First-principles data

formula, space group, case, theory, remark, result
monoclinic Sc₂Pd₃Au₄, "C2/m, No. 12", -, DFT-LDA, -, electronic DOS in a window of about ±0.2 eV centered on the Fermi energy 0.510 states/eV per atom
cubic VMo, "Pm3̄m, No. 221", -, HSE, -, electronic DOS in a window of about ±0.2 eV centered on the Fermi energy 0.579 states/eV per atom; mean carrier speed at the Fermi energy 7.735 10⁵ m/s
tetragonal MgSc₃Ni₂, "P4/mmm, No. 123", -, DFT-LDA, -, electronic DOS in a window of about ±0.2 eV centered on the Fermi energy 0.785 states/eV per atom
LaAg3Zn2, P63/mmc, "(10-10) surface, 3.9 Å film", HSE, -, electronic DOS in a window of about ±0.2 eV centered on the Fermi energy 0.533 states/eV per atom
orthorhombic Pd₂B, "Pnnm, No. 58", "(001) surface plane, 6.2-Å-thick slab", BEEF-vdW, doubtful, electronic DOS in a window of about ±0.2 eV centered on the Fermi energy 0.446 states/eV per atom
cubic Cu₃Zn, "Pm3̄m, No. 221", -, GGA-PBEsol, -, electronic DOS in a window of about ±0.2 eV centered on the Fermi energy 0.289 states/eV per atom; mean carrier speed at the Fermi energy 10.65 10⁵ m/s
Sc4Zn3Al, R-3m, -, HSE12, -, electronic DOS in a window of about ±0.2 eV centered on the Fermi energy 0.444 states/eV per atom
trigonal RuCu₂Al₆, "P3̄m1, No. 164", "(0001) surface plane, 10.2-Å-thick slab", r²SCAN+SOC, -, electronic DOS in a window of about ±0.2 eV centered on the Fermi energy 0.430 states/eV per atom
tetragonal Hf₂Co₂In, "P4/mbm, No. 127", -, r²SCAN+rVV10, -, electronic DOS in a window of about ±0.2 eV centered on the Fermi energy 0.793 states/eV per atom
hexagonal Ta₂MoN₃, "P6̄m2, No. 187", "(112̄0) surface plane, 8.7-Å-thick slab", HISS, -, electronic DOS in a window of about ±0.2 eV centered on the Fermi energy 0.251 states/eV per atom
IrPt, -, "(001)-oriented film, thickness ≈ 8 Å, Ni substituted for the outermost Ir", r²SCAN, -, electronic DOS in a window of about ±0.2 eV centered on the Fermi energy 1.465 states/eV per atom
tetragonal YIr₂GaSi, "P4/nmm, No. 129", "(100) surface plane, 6.1-Å-thick slab", HSE12s, -, electronic DOS in a window of about ±0.2 eV centered on the Fermi energy 0.350 states/eV per atom
Zr3GeO, Cmcm, "(100) surface, 7.0 Å film", GGA-PBEsol, -, electronic DOS in a window of about ±0.2 eV centered on the Fermi energy 0.752 states/eV per atom
Ir4Zn5, I4/mmm, "(110) surface, 22.5 Å film", r²SCAN, -, electronic DOS in a window of about ±0.2 eV centered on the Fermi energy 0.662 states/eV per atom
Nb2RuTe4, C2/m, -, GGA-PBEsol, -, electronic DOS in a window of about ±0.2 eV centered on the Fermi energy 0.529 states/eV per atom; isotropic shear modulus μ (Hill approximation) 51.53 GPa; polycrystalline Young's modulus (Hill) 132.2 GPa; VRH Poisson's ratio 0.283; polycrystalline longitudinal elastic wave velocity vl 4.462 km/s; transverse acoustic velocity vT in polycrystalline form 2.455 km/s
tetragonal Zr₄Ru, "I4/m, No. 87", "(101) surface plane, 12.1-Å-thick slab", HSE, -, electronic DOS in a window of about ±0.2 eV centered on the Fermi energy 0.764 states/eV per atom
Rh3Al4, R-3m, "(0001) surface, 20.2 Å film", optB86b-vdW, -, electronic DOS in a window of about ±0.2 eV centered on the Fermi energy 0.461 states/eV per atom
tetragonal LaPt₃Sb, "I4mm, No. 107", "(100) surface plane, 6.2-Å-thick slab", GGA-PBEsol, -, electronic DOS in a window of about ±0.2 eV centered on the Fermi energy 0.567 states/eV per atom
kullerudite (NiSe₂), -, "(001) surface plane, 9.1-Å-thick slab", HSE, -, electronic DOS in a window of about ±0.2 eV centered on the Fermi energy 0.452 states/eV per atom
rhombohedral Ir₃Co, "R3̄m, No. 166", "(112̄0) surface plane, 6.7-Å-thick slab", PBEsol+SOC, -, electronic DOS in a window of about ±0.2 eV centered on the Fermi energy 1.386 states/eV per atom; maximum local spin moment 1.770 Bohr magnetons; max. abs. orbital moment on a single atom 0.078 Bohr magnetons
YRhZn, -, "(101̄0)-oriented film, thickness t ≈ 12 Å (ordered-cell indices)", HSE, -, electronic DOS in a window of about ±0.2 eV centered on the Fermi energy 0.300 states/eV per atom
Cu8Al, I4/mmm, "(100) surface, 7.6 Å film", r²SCAN+D3(BJ)-ATM, doubtful, electronic DOS in a window of about ±0.2 eV centered on the Fermi energy 0.279 states/eV per atom
monoclinic RhAg₂F₈, "C2/m, No. 12", "(100) surface plane, 9.6-Å-thick slab", HSE, -, electronic DOS in a window of about ±0.2 eV centered on the Fermi energy 0.191 states/eV per atom; spin polarisation of the electronic states near the Fermi level -100 %; maximum local spin moment 0.980 Bohr magnetons
NpSe, Fm-3m, "(110) surface, 10.1 Å film", GGA-PBEsol, -, electronic DOS in a window of about ±0.2 eV centered on the Fermi energy 3.862 states/eV per atom; spin polarisation of the electronic states near the Fermi level 88.47 %; maximum local spin moment 3.844 Bohr magnetons
monoclinic Zr₂TiRuN₄, "P2₁/m, No. 11", "(010) surface plane, 8.0-Å-thick slab", r²SCAN, -, electronic DOS in a window of about ±0.2 eV centered on the Fermi energy 0.323 states/eV per atom
rhombohedral PtNi₃, "R3̄m, No. 166", "(101̄0) surface plane, 6.0-Å-thick slab", HISS, -, electronic DOS in a window of about ±0.2 eV centered on the Fermi energy 0.274 states/eV per atom; spin polarisation of the electronic states near the Fermi level -17.45 %; maximum local spin moment 1.373 Bohr magnetons
cubic ZrCu₂In, "Fm3̄m, No. 225", "(110) surface plane, 4.5-Å-thick slab", GGA-PBEsol, -, electronic DOS in a window of about ±0.2 eV centered on the Fermi energy 0.734 states/eV per atom
hexagonal Ca₂PdAl₃, "P6₃/mmc, No. 194", "(101̄0) surface plane, 4.8-Å-thick slab", r²SCAN, -, electronic DOS in a window of about ±0.2 eV centered on the Fermi energy 0.842 states/eV per atom
tetragonal Hf₄Ru₃Ir, "I4/mmm, No. 139", "(100) surface plane, 11.4-Å-thick slab", optB88-vdW, -, electronic DOS in a window of about ±0.2 eV centered on the Fermi energy 0.517 states/eV per atom
MoPt₂Si₂Ge, -, "(010)-oriented film, slab thickness of about 9 Å, indexed in the ordered cell, Si atoms nearest the surface replaced with V", HSE12s, -, electronic DOS in a window of about ±0.2 eV centered on the Fermi energy 0.471 states/eV per atom
tetragonal ScV₂, "I4/mmm, No. 139", -, DFT-LDA, -, electronic DOS in a window of about ±0.2 eV centered on the Fermi energy 0.982 states/eV per atom; mean carrier speed at the Fermi energy 2.696 10⁵ m/s
tetragonal Ru₄Ir₄Ni, "I4/mmm, No. 139", "(001) surface plane, 5.6-Å-thick slab", GGA-PBEsol, -, electronic DOS in a window of about ±0.2 eV centered on the Fermi energy 1.293 states/eV per atom